DFT results

Formula	Symmetry	Case	Functional	Remark	Enthalpy of formation [eV/atom]
MgTlO6I	P312	-	RPA@r²SCAN	-	-1.09
La4AsSe7	P-4m2	-	GGA-PBEsol	-	-1.72
In3GaTe4	P3m1	-	PET-OMat-S+D3(BJ) (machine-learned potential)	-	-0.28
NbCo6Ag5	Cmmm	-	SevenNet-l3i5 (machine-learned potential)	-	0.32
Mg8Ag6AlSn	I4/mmm	-	HSE06	-	-0.17
CaPb3	Pm-3m	-	MACE-MPA-0 (machine-learned potential)	-	-0.32
TiIr4Ge3	I4/mmm	-	HSE06	-	-0.32
Al5As4Bi	I-4	-	PET-OMAD-S (machine-learned potential)	-	-0.30
HfTi2Te6	P-31m	P-31m-ordered, unlike-pair fraction 33%	rev-vdW-DF2	-	-0.75
Nb3Cr5	Im-3m	-	RPA@PBEsol	doubtful: it includes the strain energy of another functional's geometry	0.09
Ge2SnS2Te	P-3m1	-	PET-OMAD-S (machine-learned potential)	-	-0.26
Ga3Al4As4Sb3	R3m	-	MACE-MPA-0 (machine-learned potential)	-	-0.30